r2SCAN+rVV10 predicts that Tl3CsBr4 (Cmmm) has a hole mass (along c) of 0.52 m_e, a hole mass (along b) of 0.52 m_e and a hole mass (along a) of 0.53 m_e.
r2SCAN+U gives Ga4FeMgO8 (Cm) a hole mass (along a) of 9.4 m_e and a hole mass (along b) of 31 m_e.